First-principles data

Na2PtBr5 (space group Cmcm); r2SCAN+rVV10; ΔH_f: -1.01 eV/atom
CuZnSi4O10 (space group No. 130); r²SCAN; ΔH_f: -2.50 eV/atom
C9H14ClNO6 (space group C2/c); r2SCAN+rVV10; ΔH_f: -0.59 eV/atom
MnNiZn (space group No. 44); r²SCAN; ΔH_f: -0.22 eV/atom
Ta4Rh2N (space group No. 227); r²SCAN; ΔH_f: -0.73 eV/atom
Hf3Rh2Ga3 (space group No. 189); r²SCAN; ΔH_f: -0.71 eV/atom
ErZn3 (space group No. 62); r²SCAN; ΔH_f: -0.41 eV/atom
Ca2La8Cr5Ti5O30 (space group No. 2); r2SCAN+U; ΔH_f: -3.36 eV/atom